First-principles data

- interstitial H in amorphous In2O3 (in cells of 150 atoms), 150-atom sample no. 1: HSE06 (remark: a learned potential made the glass; the activation energy is too high, to judge by measurements on In-Ga-Zn oxides) migration energy for long-range transport measured from the global-minimum site, charge state +1 1.29 eV
- a-In-Hf-Zn-O (In:Hf:Zn = 3:1:2) containing an H_i defect, averaged over samples: DD-PBE0 (remark: a learned potential made the glass; the activation energy is too high, to judge by measurements on In-Ga-Zn oxides) migration energy for long-range transport measured from the global-minimum site, charge state +1 1.31 eV
- interstitial H in amorphous In-Hf oxide (In:Hf = 5:1), 155-atom sample no. 4: HSE06 (relaxed in HSE06) (remark: a learned potential made the glass; the activation energy is too high, to judge by measurements on In-Ga-Zn oxides) migration energy for long-range transport measured from the global-minimum site, charge state +1 1.39 eV
- amorphous indium silicon oxide (In:Si = 14:1 in atomic ratio) with interstitial hydrogen, number of atoms: 152, sample index: 6: r²SCAN (remark: a learned potential made the glass; the activation energy is too high, to judge by measurements on In-Ga-Zn oxides) migration energy for long-range transport measured from the global-minimum site, charge state +1 1.33 eV
- oxygen vacancy (V_O) in amorphous indium zinc oxide with In:Zn = 1:1, number of atoms: 162, sample index: 6: HISS (remark: a learned potential made the glass; not checked against measurements) migration energy for long-range transport measured from the global-minimum site, charge state +2 1.48 eV
- amorphous indium tungsten oxide (In:W = 14:1 in atomic ratio) with interstitial hydrogen, number of atoms: 156, sample index: 2: HSE06 (relaxed in HSE06) (remark: a learned potential made the glass; the activation energy is too high, to judge by measurements on In-Ga-Zn oxides) migration energy for long-range transport measured from the global-minimum site, charge state +1 1.06 eV
- a-In-Sn-Zn-O (In:Sn:Zn = 4:1:1) containing an H_i defect, number of atoms: 150, sample index: 3: HISS (remark: a learned potential made the glass; the activation energy is too high, to judge by measurements on In-Ga-Zn oxides) migration energy for long-range transport measured from the global-minimum site, charge state +1 1.75 eV
- interstitial H in amorphous Sn-Zn oxide (Sn:Zn = 1:1), 155-atom sample no. 2: HISS (remark: a learned potential made the glass; the activation energy is too high, to judge by measurements on In-Ga-Zn oxides) migration energy for long-range transport measured from the global-minimum site, charge state +1 1.26 eV
- interstitial H in amorphous In-Ga-Sn oxide (In:Ga:Sn = 4:1:1), 155-atom sample no. 3: HSE06 (relaxed in HSE06) (remark: a learned potential made the glass; the activation energy is too high, to judge by measurements on In-Ga-Zn oxides; the highest saddle's energy is only estimated) migration energy for long-range transport measured from the global-minimum site, charge state +1 1.32 eV